Calculated properties

vdW-DF-cx predicts that Cu2Ag2Sn (space group R-3m) has a magnetization M of 0.0 μB/atom.